{"formula": "Lu15ZrO24", "sg": "C2", "xc": "r2SCAN", "O 2p orbital occupancy per atom": 4.9, "mean energy of the filled oxygen 2p states measured from the Fermi level [eV]": -6.84}
{"formula": "monoclinic Cs₂U₂PuTe₆", "sg": "C2/m, no. 12", "xc": "r2SCAN+rVV10", "effective density of states at the valence band edge at room temperature [cm⁻³]": 4.3e+20, "valence-band separation Ev1 − Ev2 within the VBM spin channel [eV]": 0.11, "energy offset to the valence-band maximum of the other spin channel [eV]": 0.97}
{"formula": "D019 TiAl₃", "xc": "r2SCAN", "reflectance at 450 nm [%]": 53, "reflectance at 550 nm [%]": 51, "reflectance at 633 nm [%]": 54, "reflectance at 650 nm [%]": 55}
{"formula": "monoclinic NbV₅C₃", "sg": "C2/m, no. 12", "xc": "r2SCAN", "unscreened free-carrier plasma energy ħω_p [eV]": 3.53, "smallest eigenvalue of the unscreened plasma frequency tensor [eV]": 3.28, "solar energy absorption of an opaque layer [%]": 42, "visible light transmittance of a 10 nm film [%]": 20, "absorptive part ε2 of the interband dielectric function averaged from 800 to 2500 nm": 37}
{"formula": "rhombohedral Pd₆Al", "sg": "R3̄m, no. 166", "xc": "r2SCAN", "V/N [A^3/atom]": 15}
{"formula": "Ca3Zn2Sn3", "sg": "Cmcm", "xc": "r2SCAN", "real part of the dielectric function at 633 nm": 7.3, "absorptive part ε2 of the complex permittivity for 633 nm light": 28}
{"formula": "orthorhombic Mg₂Au₄Al₃", "sg": "Cmce, no. 64", "xc": "r2SCAN", "Au 5d orbital occupancy per atom": 9.6, "mean energy of the filled gold 5d states measured from the Fermi level [eV]": -5.65, "Al 3p orbital occupancy per atom": 2.7, "mean energy of the filled aluminum 3p states measured from the Fermi level [eV]": -3.92}
{"formula": "Ce2Zn5Pb", "sg": "Cmcm", "xc": "r2SCAN", "hyperbolic bandwidth [eV]": 0.00, "absorptive part ε2 of the interband dielectric function averaged from 800 to 2500 nm": 36}